Calculated properties

- T2-B₂SiTa₅ in I4/mcm: DFT-r2SCAN average DOS within approximately ±0.4 eV of the Fermi level 0.306 states/eV per atom
- Ca2Pd4SnGe3 in C222, Al substituting for Ge (4-fold site), 1 in 9: DFT (LDA) average DOS within approximately ±0.4 eV of the Fermi level 0.468 states/eV per atom
- Mo₂O₁₀RuV in P4: OFR2 average DOS within approximately ±0.4 eV of the Fermi level 0.199 states/eV per atom, spin polarization P close to the Fermi level 47.57 %, maximum site-projected spin moment 0.810 μB
- Ba₄PdZn₃ in Pmm2, neutral V_Zn center (site 2 of 3), 32-atom cell: DFT-HSE06 average DOS within approximately ±0.4 eV of the Fermi level 0.729 states/eV per atom
- CoCuIrSi in F4̄3m, neutral V_Co center, 32-atom cell: DFT-r2SCAN average DOS within approximately ±0.4 eV of the Fermi level 0.520 states/eV per atom, spin polarization P close to the Fermi level -27.80 %, cell spin magnetic moment 5.517 μB, maximum site-projected spin moment 1.422 μB
- Ti2NbCN2 in I4/mmm, neutral Ti vacancy, 30-atom cell: OFR2 average DOS within approximately ±0.4 eV of the Fermi level 0.322 states/eV per atom
- Ti3Cu3O in Fd-3m: r2SCAN-L average DOS within approximately ±0.4 eV of the Fermi level 0.910 states/eV per atom
- BaPdTe in P6̄m2, neutral V_Ba center (site 2 of 2), 36-atom cell: DFT-PBEsol average DOS within approximately ±0.4 eV of the Fermi level 0.194 states/eV per atom